DFT results

Calculations on an unsupported 6-cation-layer slab model of the rutile (P42/mnm) TiO2 (100) surface ((2×2) surface cell of 54 Å², 3 H2O adsorbed per side) with r2SCAN on r2SCAN+rVV10 geometries (remark: not checked against measurements; these methods wrongly put other TiO2 phases below rutile) yield an E_rel (refs. bulk P42/mnm rutile and free H2O, 0 K) of -13.5 meV per cation.